When a Moᵢ center in CdTe (cadmium(II) telluride) is calculated with DD-RSH-CAM (remark: a lower state may be missing; spin-orbit coupling matters here, and is left out; less sure for a partly filled d or f shell; this method missed its lab check), the (+1/+2) charge transition level above the VBM is 0.73 eV and the (+1/+2) charge transition level below the CBM is 1.23 eV.
We ran r²SCAN ΔSCF on r²SCAN+rVV10 geometries on a C atom (bonded to 3 H and O; C-O 1.42 Å; one of 2 alike) of intact adsorbed Al(OMe)3 on uncovered (111) face of copper (adsorbed at an areal density of 1.14/nm²) (remark: not checked against measurements) and found that its core-level C 1s binding-energy shift (relative to C bonded to 3 H and O in gaseous Al(OMe)3, after adding the adsorbate-free surface's work function) is -1.58 eV, its initial-state part of the C 1s shift (relative to C bonded to 3 H and O in gaseous Al(OMe)3, after adding the adsorbate-free surface's work function) is 0.72 eV and its final-state (screening) part of the C 1s shift (relative to C bonded to 3 H and O in gaseous Al(OMe)3, after adding the adsorbate-free surface's work function) is -2.30 eV.